[DFT (PBE)] C15 HfV2 [Fd-3m], titanium atom occupying a vanadium lattice site, substitution level 1/16 (remark: doubtful): D(E) averaged from about 0.4 eV below to about 0.4 eV above EF = 1.928 states/eV per atom
[r2SCAN meta-GGA] TiSiC2 [P3m1], As substituting for C (site 6 of 8), 1 in 24: theoretical largest spacing between adjacent energy levels near the Fermi level = 1.203 eV, theoretical energy separation between the highest filled and lowest empty states = 0.000 eV
[HSE06@PBE] CaO8Ta2Zr [C2], molybdenum atom occupying a tantalum lattice site (site 2 of 2), substitution level 1/4: theoretical largest spacing between adjacent energy levels near the Fermi level = 2.363 eV, theoretical energy separation between the highest filled and lowest empty states = 1.836 eV, net spin magnetisation per cell = 1 μB, largest local spin magnetic moment μ_spin = 0.757 μB
[PBE+D3(BJ)] MgO3Zn2 [R3] (remark: doubtful: it includes the strain energy of another functional's geometry): E_form = -1.81 eV/atom
[DFT (PBEsol)] SnGe [Pmm2], (100) surface, 15.3 Å film, hydrogen-capped: D(E) averaged from about 0.2 eV below to about 0.2 eV above EF = 0.013 states/eV per atom
[DFT (PBE)] AlIn5N2Sb4 [Pm]: D(E) averaged from about 0.4 eV below to about 0.4 eV above EF = 0.194 states/eV per atom
[r2SCAN meta-GGA] RuTeTi [F-43m], (110) slab, thickness t = 10.7 Å: surface formation energy = 1.39 J m⁻²
[SevenNet-0+D3(BJ) (machine-learned potential)] Li3PSe4 [I-42m]: bulk modulus B0 = 26 GPa
[AM05] rutile (O2Ti), (101) slab, thickness t = 5.0 Å: theoretical band gap Eg = 2.51 eV [experiment: bulk O2Ti (rutile, P42/mnm): band gap = 3.0 eV]
[r2SCAN+SOC] HfMoZrTi2N5 [Cm]: theoretical band gap Eg = 0.00 eV
[DFT (PBEsol)] Hf3O8Zr [Pmm2], neutral interstitial lithium, 24-atom supercell: theoretical energy separation between the highest filled and lowest empty states = 0.000 eV
[rSCAN] Ag2PdO2 [C2/m], Bi substituting for Pd, 1 in 7 (remark: doubtful: it includes the strain energy of another functional's geometry): energy of substitution = 0.24 eV
[HSE06@PBE] C4CaMg [Cm], (010) slab, thickness t = 7.4 Å: theoretical band gap Eg = 4.11 eV
[DFT (PBE)] CoPd [R-3m], (10-10) slab, thickness t = 6.2 Å: surface formation energy = 1.61 J m⁻²
[r2SCAN+SOC] ThTl3 [Pm-3m] (remark: doubtful): D(E) averaged from about 0.2 eV below to about 0.2 eV above EF = 0.731 states/eV per atom, average band velocity magnitude at EF = 4.640 10⁵ m/s
[DFT (PBE)] GeSi [P3m1]: a-axis length = 3.948 Å, c-axis length = 6.501 Å
[DFT (PBEsol)] Co2GeNi [Fm-3m], (110) slab, thickness t = 7.9 Å: surface formation energy = 1.97 J m⁻²
[PET-OMat-S (machine-learned potential)] Cs2SnICl5 [I4mm]: Debye temperature (elastic) = 111.2 K
[MACE-MPA-0 (machine-learned potential)] Pd2Pt3 [C2/m], (001) slab, thickness t = 4.4 Å: surface formation energy = 1.75 J m⁻²
[DFT (PBEsol)] AlN2Sc [Pna21], neutral nitrogen vacancy (site 1 of 2), 32-atom supercell, elemental reference states: formation energy = 4.37 eV
[DFT-LDA] MoW, (010)-oriented film, ≈9-Å-thick layer, film plane {110} in the underlying cubic frame: electron work function = 4.98 eV
[HSE06@PBE] GeSi3O8 [C2], neutral Si vacancy (site 1 of 2), 24-atom cell: theoretical largest spacing between adjacent energy levels near the Fermi level = 2.714 eV, theoretical energy separation between the highest filled and lowest empty states = 2.056 eV, net spin magnetisation per cell = 4 μB, largest local spin magnetic moment μ_spin = 0.560 μB
[DFT (PBE)] wurtzite AlP [P63mc], (11-20) surface, 15.5 Å film: IP = 5.70 eV
[LDA+U] Cu2S2Se2W [Fmm2], ultrathin sheet, 2-layer stack: cleavage energy = 0.22 J m⁻²
[DFT (PBE)] Fe2ZrSi2 [I4/mmm], (100) surface, 7.6 Å film (remark: doubtful): electron work function = 4.68 eV
[DFT-LDA] double perovskite Ba2LiO6Os, neutral oxygen vacancy, 30-atom supercell, elemental reference states: formation energy = 3.69 eV
[DFT (PBE)] Si5C2Ge3 [C2], neutral Si vacancy (site 2 of 3), 30-atom cell, from the pure elements: formation energy = 1.90 eV
[RPBE] rock-salt HfN: D(E) averaged from about 0.2 eV below to about 0.2 eV above EF = 0.311 states/eV per atom, average band velocity magnitude at EF = 10.67 10⁵ m/s
[DFT (PBE)] CoGeNiSi [Pmn21], (010) slab, thickness t = 10.7 Å: D(E) averaged from about 0.2 eV below to about 0.2 eV above EF = 0.800 states/eV per atom
[PBE+D3(BJ)] MoSTe [P-3m1], arsenic atom occupying a sulfur lattice site, substitution level 1/8: energy of substitution = 1.54 eV
[HSEsol] Cr2SbTe [P-6m2], (11-20) slab, thickness t = 4.0 Å: net magnetization = 1.75 μB/atom
[DFT (PBE)] cubic perovskite O3SrTi, lanthanum atom occupying a strontium lattice site, substitution level 1/8: theoretical largest spacing between adjacent energy levels near the Fermi level = 2.118 eV, theoretical energy separation between the highest filled and lowest empty states = 0.000 eV [experiment: undoped O3SrTi (Pm-3m): band gap = 3.2 eV (298 K)]